| formula | space group | case | theory | remark | result |
|---|---|---|---|---|---|
| face-centered cubic copper | - | - | TPSS | - | density of states within about 0.2 eV of the Fermi level 0.293 states/eV per atom; mean Fermi velocity 11.10 10⁵ m/s |
| TaSiC<sub>2</sub> | P3m1 | under biaxial strain of +2.25% in the (0001) plane, other dimensions fixed | WC | - | density of states within about 0.2 eV of the Fermi level 0.205 states/eV per atom |
| LaCo<sub>3</sub>Si<sub>2</sub> | P6/mmm | - | PBE | doubtful | density of states within about 0.2 eV of the Fermi level 0.451 states/eV per atom |
| ordered Zr<sub>0.5</sub>Ti<sub>0.5</sub>N | P4/mmm | +0.75% (100) biaxial strain | vdW-DF2 | - | density of states within about 0.2 eV of the Fermi level 0.436 states/eV per atom; mean Fermi velocity 6.908 10⁵ m/s |
| Ag<sub>3</sub>Cu<sub>3</sub>Sn<sub>2</sub> | Pm | - | LDA | - | density of states within about 0.2 eV of the Fermi level 0.242 states/eV per atom |
| Ti3NiSi4 | Pm | -4.5% biaxial strain in the (100) plane | PBE | - | density of states within about 0.2 eV of the Fermi level 0.448 states/eV per atom |
| ZrHf<sub>2</sub>C<sub>2</sub>Si | P3m1 | -3.6% (0001) biaxial strain | RPBE+SOC | - | density of states within about 0.2 eV of the Fermi level 0.257 states/eV per atom |
| Ca<sub>2</sub>BiNbO<sub>6</sub> | P4/mmm | using the Sr<sub>2</sub>BiNbO<sub>6</sub> cell parameters | PBE | - | density of states within about 0.2 eV of the Fermi level 0.138 states/eV per atom |
| ordered Mg<sub>0.5</sub>Cd<sub>0.5</sub> | P3m1 | - | WC | doubtful: the k-mesh, or the interpolation on it, may be too coarse | density of states within about 0.2 eV of the Fermi level 0.395 states/eV per atom |
| Ru<sub>2</sub>Rh | Cmcm | under biaxial strain of -3% in the (100) plane, other dimensions fixed | PBE | - | density of states within about 0.2 eV of the Fermi level 0.755 states/eV per atom |
| TiMoIr3Co3 | P-4m2 | - | PBE | - | density of states within about 0.2 eV of the Fermi level 0.646 states/eV per atom |
| SnSeTe | - | two-dimensional (2D) nanosheet | PBE | - | density of states within about 0.2 eV of the Fermi level 0.661 states/eV per atom |